DFT results

| formula | functional | remark | surface migration energy by the hopping mechanism, easiest direction [eV] | surface migration energy by the hopping mechanism, second easiest direction [eV] |
|---|---|---|---|---|
| single In adatom on Si(100)-(2×1), with one OH and one H on each dimer, and every OH on the same side of the row | HSE06//r2SCAN+rVV10 | the same calculation in r2SCAN+rVV10 missed its lab check on barriers; may depend on the cell and k-mesh | 0.523 | 0.597 |